DFT results

compound & system & method & remark & result \\
\hline
N diffusion in Mo toward the stepped (321) surface & 1.8 N atoms/nm², from the lowest-energy site at a depth of 2.15–4.3 Å to the lowest-energy site within 2.15 Å below the surface & r2SCAN+rVV10 + harmonic transition-state theory on rescaled rev-vdW-DF2 geometries and vibrations & - & base-10 logarithm of the rate constant in s⁻¹ at 200 °C 2.5; base-10 logarithm of the rate constant in s⁻¹ at 300 °C 4.3; base-10 logarithm of the rate constant in s⁻¹ at 400 °C 5.6 \\
the gas-phase reaction Al(CH2CHCH2)(N(CH3)2)2 → Al(CH2CHCH)(N(CH3)2) + HN(CH3)2 & - & transition-state theory on r2SCAN-D4//PBE0-D3(BJ) with Lindemann falloff & the same calculation in ωB97M-V missed its lab check on main-group rates; the saddle lies below the separated products & log10(k_uni/s⁻¹) at 300 °C, 100 Pa N₂ buffer gas -0.4 \\
the gas-phase reaction SiI3OCH(CH2N(CH3)2)(CH3) → CH3N(CH3)CH2CHCH2 + SiI3OH & - & transition-state theory on ωB97M(2)//PBE0-D3(BJ) with Lindemann falloff & the same calculation in ωB97M-V missed its lab check on main-group rates & log10(k_uni/s⁻¹) at 300 °C, 100 Pa N₂ buffer gas -6.4 \\
outward H diffusion at Si-terminated C54 TiSi₂(111) & axes a < b < c, the most weakly bound atom of an adsorbed layer of 10.3 H atoms/nm² (7 per cell), with the others left on the surface, from its most stable site up to 2.15 Å deep to that on the surface, no tunneling & rev-vdW-DF2 + harmonic transition-state theory & not checked against measurements; the clean surface is partly reconstructed; the shallow and deep sites lie at nearly one depth; the layer reconstructs the surface, and other reconstructions may be lower & base-10 logarithm of the rate constant in s⁻¹ at 200 °C 8.6; base-10 logarithm of the rate constant in s⁻¹ at 300 °C 9.4; base-10 logarithm of the rate constant in s⁻¹ at 400 °C 10.0 \\
gas-phase reaction SiCl3OH → SiCl2O + HCl & - & transition-state theory on PBE0-D3(BJ)//ωB97M-V with Lindemann falloff & the same calculation in ωB97M-V missed its lab check on main-group rates; the saddle lies below the separated products & log10(k_uni/s⁻¹) at 300 °C, 100 Pa N₂ buffer gas -10.0 \\
inward diffusion of H at the ferromagnetic Co(0001) surface & H areal density 2.1 × 10¹⁴ cm⁻², depth 0–2.15 Å → 2.15–4.3 Å, lowest-energy subsurface site in each range, w/o tunneling & BEEF-vdW + harmonic transition-state theory on rescaled rev-vdW-DF2 geometries and vibrations & - & base-10 logarithm of the rate constant in s⁻¹ at 200 °C 7.2; base-10 logarithm of the rate constant in s⁻¹ at 300 °C 8.2; base-10 logarithm of the rate constant in s⁻¹ at 400 °C 9.0 \\
outward diffusion of F at the Si-terminated tetragonal MoSi2(112) surface & 1.2 F atoms/nm², from its most stable site up to 2.15 Å deep to that on the surface & RPBE + harmonic transition-state theory on rescaled rev-vdW-DF2 geometries and vibrations & not checked against measurements; a host atom moved far off its site; the saddle leads to a state with a displaced host atom & base-10 logarithm of the rate constant in s⁻¹ at 200 °C 3.5; base-10 logarithm of the rate constant in s⁻¹ at 300 °C 5.2; base-10 logarithm of the rate constant in s⁻¹ at 400 °C 6.3 \\
silicon ingress at the Al/Sc-terminated (111) face of Al₃Sc & Si areal density 1.1 nm⁻², initial state: most stable surface site, final state: most stable subsurface site no deeper than 2.15 Å & r2SCAN+rVV10 + harmonic transition-state theory on rescaled rev-vdW-DF2 geometries and vibrations & not checked against measurements; the saddle leads to a state with a displaced host atom & base-10 logarithm of the rate constant in s⁻¹ at 200 °C 1.4; base-10 logarithm of the rate constant in s⁻¹ at 300 °C 3.4; base-10 logarithm of the rate constant in s⁻¹ at 400 °C 4.8 \\